Task: estimate the PBE result for CsSnClIBr (Pmmm) ((1+1) SL) (remark: doubtful: it includes the strain energy of another functional's geometry).
Answer: formation enthalpy -1.24 eV atom⁻¹

Task: estimate the PET-MAD-S 1.6 (machine-learned potential) result for CuAu-ordered GaInP2.
Answer: formation enthalpy -0.42 eV atom⁻¹

Q: What does PBEsol give for PtSeTe (P3m1)?
A: The formation enthalpy is -0.41 eV atom⁻¹.

Q: What does SevenNet-l3i5+D3(BJ) (machine-learned potential) give for a sheet of Ga2SeS?
A: The formation enthalpy is -0.58 eV atom⁻¹.

Task: estimate the PBE result for cesium thallium trichloride (CsTlCl3) (Fm-3m).
Answer: formation enthalpy -1.37 eV atom⁻¹

Q: What does PBEsol give for YCu2SiGe (I4mm)?
A: The formation enthalpy is -0.61 eV atom⁻¹.

Task: estimate the r2SCAN result for WMo2 (Fmmm).
Answer: formation enthalpy 0.00 eV atom⁻¹

Task: estimate the r2SCAN result for TaWN2 (P-6m2).
Answer: formation enthalpy -0.73 eV atom⁻¹

Task: estimate the LDA result for BAlSbAs (Pc) (2 + 2 superlattice).
Answer: formation enthalpy 0.17 eV atom⁻¹

Task: estimate the PBE+D3(BJ) result for ZrSnS2Te2 (P3m1).
Answer: formation enthalpy -0.75 eV atom⁻¹

Task: estimate the LDA result for Al2MnNi (P4/mmm) (remark: doubtful: it includes the strain energy of another functional's geometry).
Answer: formation enthalpy -0.44 eV atom⁻¹

Task: estimate the PBEsol result for CdZnSSe (P3m1).
Answer: formation enthalpy -0.65 eV atom⁻¹

Q: What does PBEsol give for TaNbMo2As4 (Pm) ((1+1) SL) (remark: doubtful: it includes the strain energy of another functional's geometry)?
A: The formation enthalpy is -0.42 eV atom⁻¹.

Task: estimate the PBEsol result for MoGeSi (Cmmm).
Answer: formation enthalpy -0.37 eV atom⁻¹

Task: estimate the r2SCAN result for MgLaScO4 (P4/nmm) ((2+2) SL).
Answer: formation enthalpy -3.34 eV atom⁻¹

Q: What does PBEsol give for Pd2SiGe (P2_1/c) ((2+2) SL)?
A: The formation enthalpy is -0.57 eV atom⁻¹.

Q: What does PBEsol give for SrCaFe2O4 (P4/mmm) (2 + 2 superlattice)?
A: The formation enthalpy is -2.07 eV atom⁻¹.

Task: estimate the PBE result for GaAlNAs (P3m1).
Answer: formation enthalpy -0.23 eV atom⁻¹

Task: estimate the LAK result for Ag2Cu4SnAu (P3m1) (1 + 1 superlattice) (remark: doubtful: it includes the strain energy of another functional's geometry).
Answer: formation enthalpy 0.27 eV atom⁻¹

Task: estimate the PW91 result for CdZnO2 (P4/mmm).
Answer: formation enthalpy -1.16 eV atom⁻¹

Q: What does PET-OMAD-S (machine-learned potential) give for InGaAl4P2As4 (Pmm2) ((1+1) SL)?
A: The formation enthalpy is -0.40 eV atom⁻¹.

Task: estimate the r2SCAN result for MgCdGe2As4 (P222_1) ((2+2) SL).
Answer: formation enthalpy -0.26 eV atom⁻¹

Task: estimate the PBEsol result for MgCdO2 (P4/mmm).
Answer: formation enthalpy -1.81 eV atom⁻¹

Q: What does PET-MAD-S 1.6 (machine-learned potential) give for TiSeTe (P3m1)?
A: The formation enthalpy is -1.08 eV atom⁻¹.